Calculated properties

When thermal ALD of NiSi on Ni/Si-terminated NiSi(111) from Ni(dmap)2, then SiH3N(CH3)2 (doses: 10 Pa for 2 s then 100 Pa for 10 s, with 5 s purges, dmap: 1-dimethylamino-2-propoxide) is calculated with a mean-field microkinetic model on RPBE//rev-vdW-DF2 (worse than guessing on published processes) (remark: this model missed its lab check; the precursor already loosens a ligand as it lands; the model has no sink for the precursor's carbon, so any that stays limits growth; saturation is unsure, as dense layers rebuild the surface; no growth of NiSi, with solid C favoured; that may be false, as this functional puts deposition too far uphill; not yet steady), the net Ni GPC at 200 °C is 0.0097 atoms/nm² and the net Si GPC at 200 °C is 0.0095 atoms/nm². When thermal ALD of Ni2Si on Ni-terminated δ-Ni2Si(100) (axes b < a < c) from Ni(PF3)4, then SiH3Cl (doses: 10 Pa for 2 s then 100 Pa for 10 s, with 5 s purges) is calculated with a mean-field microkinetic model on r²SCAN+rVV10//rev-vdW-DF2 (worse than guessing on published processes) (remark: this model missed its lab check; growth from the precursor alone may be false; saturation is unsure, as dense layers rebuild the surface; unlimited, CVD-like growth from an endless supply of gas, off the film's composition; not yet steady), the net Ni GPC at 300 °C is 0.79 atoms/nm² and the net Si GPC at 300 °C is 1.6 atoms/nm². We ran a mean-field microkinetic model on r²SCAN+rVV10//rev-vdW-DF2 (worse than guessing on published processes) on thermal ALD of NiSi2 on Si-terminated NiSi2(111) from Ni(acac)2, then Si2H6 (doses: 10 Pa for 2 s then 100 Pa for 10 s, with 5 s purges, acac: acetylacetonate) (remark: this model missed its lab check; the model has no sink for the precursor's carbon, so any that stays limits growth; saturation is unsure, as dense layers rebuild the surface; no growth of NiSi2, with solid SiO2 favoured; that may be false, as this functional puts deposition too far uphill) and found that its net Ni GPC at 100 °C is 0.00 atoms/nm², its net Si GPC at 100 °C is 0.00 atoms/nm², its net Ni GPC at 300 °C is 0.00 atoms/nm², its net Si GPC at 300 °C is 0.00 atoms/nm², its net Ni GPC at 400 °C is 0.00 atoms/nm² and its net Si GPC at 400 °C is 0.00 atoms/nm².